Calculated properties

zinc telluride (ZnTe) in No. 181, substitutional Cr impurity at the Zn site (Cr_Zn), 1 in 12
functional: r²SCAN+rVV10
substitution energy: 0.7 eV

InGa4BP6 in No. 1, neutral vacancy on the Ga sublattice (V_Ga) (site 2 of 4), 24-atom cell, from the pure elements
functional: GGA-PBEsol
remark: doubtful
defect formation energy: 3.5 eV

Ir2Co in No. 12
functional: GGA-PBEsol
net moment: 0.5 μB/atom

Ta4NiAl in No. 124, substitutional Ga impurity at the Al site (Ga_Al), 1 in 4
functional: r²SCAN
lattice constant a: 6.287 Å
lattice constant c: 4.947 Å
mean distance from the doped site to its 10 nearest neighbours: 2.698 Å
change in volume per atom: -0.328 %

Ca2ZnNSb in No. 123
functional: GGA-PBEsol
bulk modulus: 70 GPa

(001)-oriented RbSrCl3 surface in No. 62, 15.2 Å film
functional: r²SCAN
electron affinity: 1.6 eV

Ba3Ti2MnO9 in No. 164
functional: DD-r²SCANH
net moment: 0.2 μB/atom

In7GaS8 in Pm, Si substituting for In (site 5 of 5), 7.14% Si
functional: GGA-PBEsol
remark: doubtful: it relaxed to a cell whose proportions differ from the given one's by over 8%
calculated widest gap near the Fermi level: 0.383 eV
calculated gap between filled and empty levels: 0.000 eV

stannite Cu2HgSnSe4 in No. 121, substitutional Ta impurity at the Sn site (Ta_Sn), 1 in 4
functional: r²SCAN+rVV10
remark: doubtful
net spin moment of the cell: 0.481 μB
largest spin moment on one atom: 0.215 μB

PdNiGe in No. 129, substitutional Al impurity at the Pd site (Al_Pd), 1 in 8
functional: GGA-PBEsol
substitution energy: 1.6 eV

PdPtSn in P-62m, Zn substituting for Sn (next to 6 Pd and 3 Pt), 1 in 9
functional: r²SCAN
lattice constant a: 7.302 Å
lattice constant c: 3.324 Å
mean distance from the doped site to its 9 nearest neighbours: 2.705 Å
change in volume per atom: -1.858 %

Li3RuO4 in P2/c
functional: vdW-DF2
largest spin moment on one atom: 1.709 μB

B2 PdAl in No. 221
functional: r²SCAN+rVV10
density of states within about 0.4 eV of the Fermi level: 0.326 states/eV per atom

TiNb5 in No. 12, substitutional Hf impurity at the Ti site (Hf_Ti), 1 in 4
functional: r²SCAN+SOC
density of states within about 0.4 eV of the Fermi level: 1.386 states/eV per atom

HfWTi2C4 in R-3m, P substituting for C (next to 3 Hf and 3 Ti), 1 in 16
functional: HSE
remark: doubtful: the cells may differ in a second way, such as a distortion that only some of them made, so their differences needn't come from the stated change
density of states within about 0.4 eV of the Fermi level: 0.155 states/eV per atom

ordered Ge2.75Si0.25C in No. 6, substitutional N impurity at the C site (N_C) (site 1 of 4), 1 in 8
functional: r²SCAN
remark: doubtful
substitution energy: 0.0 eV

Ga4AlSb5 in I-4m2, Ge substituting for Sb (site 1 of 3), 1 in 15
functional: GGA-PBEsol
substitution energy: 0.6 eV

Ta5Fe in C2/m
functional: PET-OMat-S (machine-learned potential)
bulk modulus: 193 GPa

phosphorus (P) in No. 38, neutral vacancy (V_P) (site 1 of 4), 24-atom cell
functional: rVV10
remark: doubtful
net spin moment of the cell: 0.481 μB
largest spin moment on one atom: 0.069 μB

Sc2AuGa3 in No. 156
functional: PET-OMAD-S (machine-learned potential)
shear modulus (Hill average): 53.60 GPa
Young's modulus (Hill average): 134.9 GPa
elastic constant C11: 177.0 GPa
elastic constant C12: 86.43 GPa
elastic constant C13: 49.50 GPa
elastic constant C33: 133.7 GPa

Mn3Co5Ni2 in P4/mmm, (110) surface, 3.4 Å film
functional: GGA-PBEsol
remark: not the ground state
density of states within about 0.2 eV of the Fermi level: 1.141 states/eV per atom
spin polarisation near the Fermi level: -42.24 %
largest spin moment on one atom: 3.676 μB

ordered In0.125Ga0.875Sb in No. 8, substitutional Bi impurity at the Sb site (Bi_Sb) (site 8 of 8), 1 in 24
functional: mBEEF
remark: doubtful: it includes the strain energy of another functional's geometry
substitution energy: 0.4 eV

Hf2NbVN4 in No. 8, neutral vacancy on the N sublattice (v_N) (next to 4 Hf, 1 Nb and 1 V), 32-atom cell, from the pure elements
functional: HSE
remark: doubtful: it includes the strain energy of another functional's geometry
defect formation energy: 3.2 eV

NbWGe4 in No. 12
functional: MACE-MPA-0 (machine-learned potential)
volume: 16 Å³/atom